At the r2SCAN+rVV10 level, BMe3 adsorbed on amorphous SiO2 with 4.1 OH per nm² (not dissociated, surface concentration 0.69E14 cm-2) (remark: this method missed its lab check; one small patch, and a learned potential made the glass; the surface is metastable, as it has a lower form) shows a binding energy to the surface (negative if bound) of -0.59 eV.
At the ωB97M-V//r2SCAN+rVV10 level, aniline adsorbed on Si(110), with one H on each top Si atom (not dissociated, surface concentration 0.80E14 cm-2) (remark: not checked against measurements) shows a binding energy to the surface (negative if bound) of -0.58 eV.
At the rev-vdW-DF2 level, HCl on the clean Ti-terminated TiN(111) surface (not dissociated, surface concentration 1.08E14 cm-2) (remark: the same calculation in r2SCAN+rVV10 missed its lab check; at best metastable, as a reacted form is lower in r2SCAN+rVV10) shows a binding energy to the surface (negative if bound) of -0.37 eV.
According to r2SCAN+rVV10, OCH₃ adsorbed on the hydroxylated (0001) surface of α-Al₂O₃, with 15.3 bridging OH groups per nm² (not dissociated, surface concentration 0.73E14 cm-2) (remark: not checked against measurements) has a binding energy to the surface (negative if bound) of -0.52 eV.
According to ωB97M-V//r2SCAN+rVV10, NH2 adsorbed on amorphous HfO2 with 6.7 F per nm² (coverage 0.84 per nm², intact) (remark: not checked against measurements; one small patch, and a learned potential made the glass; the surface is metastable, as it has a lower form; a bond of the surface opens) has a binding energy to the surface (negative if bound) of -1.29 eV.
At the r2SCAN+rVV10 level, HfCl₄ on an otherwise clean Co(0001) surface (not dissociated, surface concentration 1.19E14 cm-2) (remark: this method missed its lab check) shows a binding energy to the surface (negative if bound) of -2.19 eV.
At the rev-vdW-DF2 level, W(CO)₆ adsorbed on clean cubic TaN(100) (distorted) (not dissociated, surface concentration 0.65E14 cm-2) (remark: the same calculation in r2SCAN+rVV10 missed its lab check; the thin slab distorts; the surface is metastable, as it has a lower form) shows a binding energy to the surface (negative if bound) of -2.88 eV.
According to RPA@PBEsol//r2SCAN+rVV10, HfCl₄ on the hydroxylated (001) facet of anatase-phase TiO₂ carrying 4.7 terminal OH groups per nm² (not dissociated, surface concentration 0.78E14 cm-2) (remark: not checked against measurements; the real surface's reconstruction is left out) has a binding energy to the surface (negative if bound) of -1.52 eV.
According to optB88-vdW//rev-vdW-DF2, Mo(PhEt)2 adsorbed on Mo(111) (PhEt: ethylbenzene) (remark: the same calculation in rev-vdW-DF2 missed its lab check; some starts fell apart, so it may be short-lived) has a ΔE_ads (negative for stable adsorption) of -2.11 eV and a formation energy referenced to solid Mo and gas-phase CH₄ and H₂ of 14.15 eV.
At the RPBE//rev-vdW-DF2 level, SiBr₃CH₃ adsorbed on the W(110) surface (remark: the same calculation in rev-vdW-DF2 missed its lab check) shows a ΔE_ads (negative for stable adsorption) of 0.39 eV and a formation energy relative to CH₄(g), SiH₄(g), HBr(g) and H₂(g) of -1.47 eV.
According to RPA@PBEsol//r2SCAN+rVV10, (CH3)2AlCl adsorbed on unterminated Ir(111) (not dissociated, surface concentration 0.98E14 cm-2) (remark: not checked against measurements; partly dissociated, with a bond stretched by over 18%; counts from the monomer, though the vapour can be largely dimers) has a binding energy to the surface (negative if bound) of -1.88 eV.
At the ωB97M-V//r2SCAN+rVV10 level, acetic acid adsorbed on β-Si3N4(0001) with 6.0 NH2 and 6.0 NH per nm² (not dissociated, surface concentration 0.67E14 cm-2) (remark: not checked against measurements) shows a binding energy to the surface (negative if bound) of -0.67 eV.
According to r2SCAN+rVV10, SiBr₄ on an otherwise clean Cu(111) surface (not dissociated, surface concentration 1.14E14 cm-2) (remark: this method missed its lab check; at best metastable, as a reacted form is lower in r2SCAN+rVV10) has a binding energy to the surface (negative if bound) of -0.70 eV.
At the r2SCAN+rVV10 level, ZnMe2 adsorbed on bare wurtzite ZnO(10-10) (not dissociated, surface concentration 0.75E14 cm-2) (remark: not checked against measurements; at best metastable, as a reacted form is lower in r2SCAN+rVV10) shows a binding energy to the surface (negative if bound) of -1.41 eV.
According to rev-vdW-DF2//r2SCAN+rVV10, TaCl₅ adsorbed on monolayer MoS₂ (freestanding) (not dissociated, surface concentration 0.72E14 cm-2) (remark: not checked against measurements) has a binding energy to the surface (negative if bound) of -0.43 eV.
According to r2SCAN+rVV10, B₂H₆ on 4H-SiC(0001) terminated by one H atom per surface Si atom (not dissociated, surface concentration 1.02E14 cm-2) (remark: not checked against measurements) has a binding energy to the surface (negative if bound) of -0.16 eV.
At the rev-vdW-DF2 level, SiH3(NMe2) adsorbed on bare NiAl(110) (not dissociated, surface concentration 1.08E14 cm-2) (remark: the same calculation in r2SCAN+rVV10 missed its lab check) shows a binding energy to the surface (negative if bound) of -1.64 eV.
According to r2SCAN+rVV10, HfCl4 adsorbed on GaAs(100)-(2×2), ending in As-S pairs (not dissociated, surface concentration 0.78E14 cm-2) (remark: not checked against measurements) has a binding energy to the surface (negative if bound) of -0.89 eV.
According to rev-vdW-DF2, AlMe3 adsorbed on bare NiSi(010), in the setting Pnma, whose b is the shortest axis (not dissociated, surface concentration 0.89E14 cm-2) (remark: not checked against measurements; may include a relaxation of the slab itself; the thin slab distorts; counts from the monomer, though the vapour can be largely dimers; the surface is metastable, as it has a lower form; at best metastable, as a reacted form is lower in r2SCAN+rVV10) has a binding energy to the surface (negative if bound) of -1.02 eV.
According to HSE06-D3//r2SCAN+rVV10, acetone adsorbed on bare Ge(100), with buckled dimers (p(2×2)) (coverage 0.78 per nm², intact) (remark: the same calculation in r2SCAN+rVV10 missed its lab check) has a binding energy to the surface (negative if bound) of -0.97 eV.
At the RPBE//rev-vdW-DF2 level, NH3 adsorbed on Ru(0001) precovered with 7.9 O per nm² (1.02 nm² cell) (remark: the same calculation in rev-vdW-DF2 missed its lab check on clean surfaces) shows a ΔE_ads (negative for stable adsorption) of -0.83 eV and an adsorption energy penalty vs. the clean surface (positive = weaker binding) of -0.19 eV.
According to r2SCAN+rVV10 in VASP, Ru(EtCp)2 adsorbed on bare AlN(10-10) (not dissociated, surface concentration 0.59E14 cm-2) (remark: not checked against measurements; partly dissociated, with a bond stretched by over 18%) has a binding energy to the surface (negative if bound) of -1.63 eV.